DFT results

At the optB86b-vdW level, the neutral vanadium self-interstitial in VNiSi [F-43m] (supercell of 24 atoms) shows a degree of spin polarisation around E_F of 38.21 %, a cell spin magnetic moment of 5.613 μB and a largest atomic spin magnetic moment of 0.989 μB.
According to PET-OMat-S (machine-learned potential), the MnFe2Ni(110) surface [P4/mmm] (t_film = 3.4 Å) has a surface energy γ of 2.47 J/m².
At the DFT-PBE level, Cd2ZnS2Se [Imm2] shows a computed energy band gap of 0.89 eV.
At the DFT (LDA) level, a neutral In vacancy in InAlS3 [P6_3/mmc] (pure-element reservoirs, 30-atom supercell) shows an E_form of 5.01 eV.
According to MACE-MPA-0+D3(BJ) (machine-learned potential), In2TeSe [R3m] has a G_H of 10.92 GPa, a Young's modulus (Voigt–Reuss–Hill average) of 27.93 GPa, an elastic stiffness c11 of 49.67 GPa, an elastic stiffness c12 of 17.64 GPa, an elastic stiffness c13 of 9.43 GPa and an elastic stiffness c33 of 27.59 GPa.
According to PBE+D2, NbMoS4 [Pmma] (remark: doubtful) has a mean density of states in a window of roughly ±0.4 eV centred on E_F of 0.451 states/eV per atom.
At the DFT-PBEsol level, the In2AlSb2As(11-20) surface [P3m1] (t_film = 8.9 Å) shows a mean distance to the closest neighbouring atom of 2.629 Å, a slab thickness d between the centres of the outermost atoms of 7.638 Å and a shortest nearest-neighbor distance of 2.426 Å.
According to rVV10, a vanadium-on-Pt substitution (site 1 of 5) in ordered PtS0.4Se1.6 [P1] (site fraction 1/10) has a mean density of states in a window of roughly ±0.4 eV centred on E_F of 0.302 states/eV per atom, a degree of spin polarisation around E_F of 31.34 %, a cell spin magnetic moment of 1.532 μB and a largest atomic spin magnetic moment of 1.369 μB.
At the SevenNet-0 (machine-learned potential) level, a Pr-on-La substitution in La2NP [R-3m] (site fraction 1/14) shows a substitution energy of 0.15 eV.
At the PBE+D3(BJ) level, WMo2S6 [Cm] shows an E_form of -0.99 eV/atom.
At the GFN1-xTB (tight binding) level, ordered Sn0.875Ge0.125 [P-43m] shows a volume of 32.7 Å^3/atom.
According to DFT (LDA), the chalcopyrite silver gallium selenide(110) surface (t_film = 6.3 Å) has a valence band maximum below the vacuum level of 5.95 eV.
According to DFT-PBEsol, the NbTiO4(100) surface [Cmmm] (t_film = 13.2 Å) has a surface energy γ of 0.74 J/m².
According to DFT (LDA), a neutral S vacancy (next to 2 Hf and 1 Ti) in HfTiS2Se2 [Pm] (supercell of 24 atoms) (remark: doubtful) has a mean density of states in a window of roughly ±0.4 eV centred on E_F of 0.373 states/eV per atom.
According to DFT-r2SCAN, Si4C3Ge [Amm2] has an a-axis length of 3.206 Å, a lattice parameter b of 6.661 Å and a unit-cell parameter c of 9.442 Å.
At the DFT-PBE level, the IrNiSi2(100) surface [Pmn2_1] (t_film = 5.2 Å) shows a mean distance to the closest neighbouring atom of 2.311 Å, a slab thickness d between the centres of the outermost atoms of 3.425 Å and a shortest nearest-neighbor distance of 2.269 Å.
According to DFT-PBE, In3P2Sb [Pm] (remark: doubtful: it includes the strain energy of another functional's geometry) has an E_form of -0.14 eV/atom.
According to vdW-DF-cx, LaYTaNbO8 [C2] (remark: doubtful: it includes the strain energy of another functional's geometry) has an E_form of -3.41 eV/atom.
According to MACE-MPA-0 (machine-learned potential), Al2In2PAs3 [Pm] has an E_form of -0.37 eV/atom.
At the DFT-PBEsol level, a neutral interstitial C atom in Al2Cu [P-3m1] (supercell of 27 atoms) shows a mean density of states in a window of roughly ±0.4 eV centred on E_F of 0.287 states/eV per atom.
According to DFT-PBE, the (110) surface of Co2FeSi [Fm-3m] (4.0 Å film) has an E_vac − E_F of 4.72 eV.
According to WC, Ag5PS4I2 [Amm2] has a computed energy band gap of 1.04 eV.
At the DFT (LDA) level, the rutile hafnium oxide(110) surface (t_film = 6.8 Å) shows a CBM depth below vacuum of 3.94 eV. As measured, HfO2 (phase not stated) has an electron affinity of 2.7 eV.
At the SevenNet-0 (machine-learned potential) level, an atomically thin sheet of Ge2CrMoTe6 (remark: doubtful: the cell and its end members may not have kept one structure) shows a mixing enthalpy ΔH_mix with respect to GeCrTe3 and GeMoTe3 in the same 2D structure of 6.507 meV per atom.
According to DFT-r2SCAN, the (110) surface of YCu [Pm-3m] (12.1 Å film) has an E_vac − E_F of 3.25 eV.
According to DFT-PBE, FeNiGeSi [P21] has a computed energy band gap of 0.00 eV.
At the DFT-PBEsol level, the CoPt(001) surface [Pmma] (t_film = 9.1 Å) shows an E_vac − E_F of 5.39 eV.
At the DFT-PBE level, the (11-20) surface of In2AlSb3 [P3m1] (9.1 Å film) (remark: doubtful: it includes the strain energy of another functional's geometry) shows a surface energy γ of 0.40 J/m².
According to DFT-PBE, SrSn4 [Cmcm] (remark: doubtful: it includes the strain energy of another functional's geometry) has an E_form of -0.30 eV/atom.
At the DFT-PBE level, the Pt2Mo-type VNi2(010) surface (t_film = 8.8 Å) (remark: doubtful: it includes the strain energy of another functional's geometry) shows a surface energy γ of 2.87 J/m².
At the PBEsol+D3(BJ) level, InGaSeS [P3m1] (remark: doubtful: it includes the strain energy of another functional's geometry) shows an E_form of -0.52 eV/atom.
According to r²SCAN+rVV10, N substituting for O in α-AgGaO2 [R-3m] (1 in 14) (remark: doubtful: it includes the strain energy of another functional's geometry) has a substitution energy of 4.50 eV.